Computed values

| Compound | System | Functional | Remark | Result |
|---|---|---|---|---|
| pristine Ru(0001) | reaction C6H13S* + H2 → HexSH + H* at a full inhibitor layer of hexanethiol (bound by HexSH → C6H13S* + ½ H2; 5.7 per nm²), in-plane cell area 1.57 nm², pressure of the gas 10 Pa | transition-state theory on r2SCAN+rVV10 | this method missed its lab check on layers' densities and losses; a higher saddle may lie on the way; a lower path may exist | common logarithm of the rate coefficient for the reverse process (per second) at 250 °C 12.3; decadic logarithm of the reaction probability per incident molecule at 250 °C -17.0 |
| amorphous SiO2 with 4.1 OH/nm² | reaction OH* + Si(nBu)(OH)3 → C4H11O3Si* + H2O (Si(nBu)(OH)3 = butyltrihydroxysilane), in-plane cell area 1.45 nm², pressure of the gas 10 Pa | transition-state theory on r2SCAN+rVV10 | this method missed its lab check on sticking probabilities; one patch of a glass that a learned potential made; the reference surface relaxed to a lower form; the slab has a lower form; with estimated vibrations | common logarithm of the rate coefficient for the reverse process (per second) at 250 °C 5.8; decadic logarithm of the reaction probability per incident molecule at 250 °C -5.9 |
| pristine W(110) | reaction Mo(MeCp)(CO)2(NO) → O* + C8H7MoNO2* (Mo(MeCp)(CO)2(NO) = dicarbonyl(methylcyclopentadienyl)(nitrosyl)molybdenum) at a full inhibitor layer of bis(dimethylamino)dimethylsilane (bound by SiMe2(NMe2)2 → SiC4H12N* + C2H6N*; 1.3 per nm²), in-plane cell area 1.48 nm², pressure of the gas 10 Pa | transition-state theory on r2SCAN+rVV10 | not checked against measurements; a spectator ligand has slipped on or left its metal; an unconfirmed saddle; the inhibitors move aside, over an unknown barrier; with estimated vibrations | common logarithm of the rate coefficient for the reverse process (per second) at 250 °C -18.2 |
| bare Cu(111) | reaction [C5H7O2]* + HfCpCl3 → Cl* + [C5H7O2]Hf(C5H5)Cl2* (HfCpCl3 = trichloro(cyclopentadienyl)hafnium) at a full inhibitor layer of acetylacetone (enol) (bound by Hacac → C5H7O2* + ½ H2; 2.7 per nm²), 1.48 nm² cell, gas at 10 Pa | transition-state theory on optB88-vdW//r2SCAN+rVV10 | not checked against measurements; a product has no bond to the surface, and might desorb; from a constrained structure, not a true saddle; the top may be a constrained point on the way into the layer; with estimated vibrations | common logarithm of the rate coefficient for the reverse process (per second) at 250 °C -7.5 |
| amorphous Ta2O5 with 4.7 OH/nm² | reaction O-H* + MoOF4 → O-MoOF3* + HF, in-plane cell area 1.27 nm², pressure of the gas 10 Pa | transition-state theory on optB88-vdW//r2SCAN+rVV10 | r2SCAN+rVV10 missed its lab check on sticking probabilities; a lower path may exist; a proton moves first, over the path's highest saddle; one patch of a glass that a learned potential made; the slab has a lower form; with estimated vibrations | common logarithm of the rate coefficient for the reverse process (per second) at 250 °C 6.8; decadic logarithm of the reaction probability per incident molecule at 250 °C 0.0 |
| amorphous HfO2 with 6.7 OH per nm² | reaction O-H* + Hf(NMe2)4 → O-Hf(NMe2)3* + HNMe2 (Hf(NMe2)4 = tetrakis(dimethylamido)hafnium) at a full inhibitor layer of 1,3-dimethylimidazol-2-ylidene (bound by IMe + H* → C5H9N2*; 0.8 per nm²), 1.19 nm² cell, gas at 10 Pa | transition-state theory on r2SCAN+rVV10 | not checked against measurements; one patch of a glass that a learned potential made; with estimated vibrations | common logarithm of the rate coefficient for the reverse process (per second) at 250 °C 3.6; activation energy from the local Arrhenius slope for gaseous product desorption at 250 °C 0.91 eV; log10 of the pre-exponential factor for product desorption in s⁻¹ at 250 °C 19.2; log10(k_des/s⁻¹) of the gaseous product at 250 °C 10.4; decadic logarithm of the reaction probability per incident molecule at 250 °C 0.0 |
| amorphous Al2O3 with 7.2 OH per nm² | reaction O-H* + Hf(NMe2)4 → O-Hf(NMe2)3* + HNMe2 (Hf(NMe2)4 = tetrakis(dimethylamido)hafnium) at a full inhibitor layer of bis(dimethylamino)dimethylsilane (bound by SiMe2(NMe2)2 + H* → SiC4H12N* + C2H7N; 1.8 per nm²), less one molecule per cell,, 1.11 nm² cell, gas at 10 Pa | transition-state theory on HSE06-D3(BJ)//r2SCAN+rVV10 | not checked against measurements; one patch of a glass that a learned potential made; other bonds change too; the slab has a lower form; with estimated vibrations | common logarithm of the rate coefficient for the reverse process (per second) at 250 °C -3.3; activation energy from the local Arrhenius slope for gaseous product desorption at 250 °C 1.40 eV; log10(k_des/s⁻¹) of the gaseous product at 250 °C 3.3 |
| pristine Mo(110) | reaction InCp → In* + C5H5* (InCp = (cyclopentadienyl)indium), in-plane cell area 1.12 nm², pressure of the gas 10 Pa | transition-state theory on r2SCAN+rVV10 | this method missed its lab check on sticking probabilities; a higher saddle may lie on the way | common logarithm of the rate coefficient for the reverse process (per second) at 250 °C 0.0; decadic logarithm of the reaction probability per incident molecule at 250 °C 0.0 |
| bare TiN(100) | reaction Ru(dmbd)(CO)3 → Ru(CO)3* + dmbd* (Ru(dmbd)(CO)3 = tricarbonyl(2,3-dimethylbutadiene)ruthenium) at a full inhibitor layer of trimethoxy(propyl)silane (bound by Si(nPr)(OMe)3 → SiC5H13O2* + CH3O*; 1.7 per nm²), less one molecule per cell,, 1.78 nm² cell, gas at 10 Pa | transition-state theory on rev-vdW-DF2//r2SCAN+rVV10 | not checked against measurements; an unconfirmed saddle; its electronic state is in doubt; with estimated vibrations | common logarithm of the rate coefficient for the reverse process (per second) at 250 °C -3.6 |
| amorphous Si3N4 with 4.3 NH2 and 4.3 NH per nm² | reaction N-H* + TaCl5 → N-TaCl4* + HCl, 1.16 nm² cell, gas at 10 Pa | transition-state theory on r2SCAN+rVV10 | this method missed its lab check on sticking probabilities; its edge-sharing tetrahedra may be unusually reactive; one patch of a glass that a learned potential made; the adsorbed by-product has given its proton to another atom; the slab has a lower form | common logarithm of the rate coefficient for the reverse process (per second) at 250 °C 8.8 |